Q: What does r2SCAN+rVV10 give for K2Mn3S4 [P2/c]?
A: The magnetic moment per atom is 0.00 μB/atom.

Task: estimate the r2SCAN+rVV10 result for Cs2Mn3Te4 [C222].
Answer: magnetic moment per atom 0.56 μB/atom

Task: estimate the PBE result for rock-salt LiBr [Fm-3m].
Answer: magnetic moment per atom 0.00 μB/atom

Q: What does r2SCAN give for VNiSb [F-43m]?
A: The magnetic moment per atom is 0.67 μB/atom.

Q: What does r2SCAN give for titanium cobalt silicide (TiCo$_3$Si$_2$) [P6/mmm, #191]?
A: The magnetic moment per atom is 0.09 μB/atom.

Task: estimate the r2SCAN result for lithium tin telluride (LiSn$_2$Te$_3$) [P3$_1$12, #151].
Answer: magnetic moment per atom 0.00 μB/atom

Q: What does r2SCAN+rVV10 give for BiFeO3 [Pcca]?
A: The magnetic moment per atom is 0.00 μB/atom.
As measured, BiFeO3 (perovskite) has a saturation moment per atom of 0.01 μB (in a saturating field, 5 K, weak ferromagnetism of canted antiferromagnet, epitaxial film, SQUID magnetometry).

Q: What does r2SCAN+rVV10 give for ordered Cs$_{0.5}$Na$_{0.5}$ScS$_2$ [R-3m, #166]?
A: The magnetic moment per atom is 0.00 μB/atom.